First-principles data

We ran transition-state theory on PBEsol with r2SCAN+rVV10's prefactor on a single copper adatom on copper (100) with palladium on a quarter of the top-layer lattice sites (remark: not checked against measurements; the added element's arrangement is assumed; the prefactor is assumed, and may be tenfold off) and found that its exchange frequency per pathway with a surface atom at 25 °C is 0.00026 s⁻¹, its exchange frequency per pathway with a surface atom at 100 °C is 0.46 s⁻¹, its exchange frequency per pathway with a surface atom at 250 °C is 2300 s⁻¹ and its exchange frequency per pathway with a surface atom at 400 °C is 260000 s⁻¹.